Computed values

Pm-3m TmIn3(100) on F-43m LiAlSi(110) by r2SCAN+rVV10 with HSE06 band edges (remark: this method failed a lab check: a barrier's change between two metals on one substrate; 4f levels left out) → Φ$_{Bn}$ 0.117 eV, Φ$_{Bp}$ 0.346 eV
film of La on InP (110) by r2SCAN with HSE06 band edges (remark: this method failed a lab check: a barrier's change between two contacts on one III–V crystal; this method failed a lab check: a barrier's change between two nitrides or other such compounds on Si or Ge) → Φ$_{Bn}$ 0.0816 eV, Φ$_{Bp}$ 1.25 eV
rhombohedral Y$_2$C (10$\bar{1}$4) contact on cubic CaF$_2$ (110) by r2SCAN+rVV10 with HSE06 band edges (remark: this method failed a lab check: a barrier's change between two metals on one substrate) → Φ$_{Bn}$ 1.61 eV, Φ$_{Bp}$ 7.89 eV
1L-WSe$_2$ contacted by TiN (100) by r2SCAN+rVV10 with HSE06 band edges (remark: this method failed a lab check: a barrier's change between two contacts, against spectra) → Φ$_{Bn}$ 0.186 eV, Φ$_{Bp}$ 1.56 eV
Pnma PtSi(100) on P21212 As2SO6(001) by r2SCAN+rVV10 with HSE06 band edges (remark: this method failed a lab check: a barrier's change between two metals on one substrate) → Φ$_{Bn}$ 2.10 eV, Φ$_{Bp}$ 3.62 eV
α-Ta (110) contact on monoclinic BiScO$_3$ (010) by r2SCAN+rVV10 with HSE06 band edges (remark: this method failed a lab check: a barrier's change between two metals on one substrate) → Φ$_{Bn}$ 0.801 eV, Φ$_{Bp}$ 2.79 eV
L12 VRh$_3$ (110) contact on half-Heusler YPtSb (110) by r2SCAN+rVV10 with HSE06 band edges (remark: this method failed a lab check: a barrier's change between two metals on one substrate) → Φ$_{Bn}$ 0.717 eV, Φ$_{Bp}$ -0.0749 eV
rhombohedral Pt$_3$Te$_4$ (0001) contact on rhombohedral KLuS$_2$ (0001) by r2SCAN+rVV10 with HSE06 band edges (remark: this method failed a lab check: a barrier's change between two metals on one substrate) → Φ$_{Bn}$ 3.06 eV, Φ$_{Bp}$ 0.223 eV
1L-PdSe$_2$ contacted by VTe$_2$ by r2SCAN+rVV10 with HSE06 band edges (remark: this method failed a lab check: a barrier's change between two contacts, against spectra) → Φ$_{Bn}$ 1.14 eV, Φ$_{Bp}$ 1.11 eV
P-62m TaN(10-10) on Fm-3m MgO(100), fit 2 by r2SCAN+rVV10 with HSE06 band edges (remark: this method failed a lab check: a barrier's change between two metals on one substrate) → Φ$_{Bn}$ 2.46 eV
a-ScTaO$_4$/4H-SiC by r2SCAN with hybrid band edges (remark: a learned potential made the glass; this method failed a lab check: barrier for electrons) → conduction band lineup (ScTaO$_4$ measured from 4H-SiC) 0.442 eV
P63/mmc AuSn(0001) on R-3m Ca2PI(0001) by r2SCAN+rVV10 with HSE06 band edges (remark: this method failed a lab check: a barrier's change between two metals on one substrate) → Φ$_{Bn}$ 0.828 eV, Φ$_{Bp}$ 1.50 eV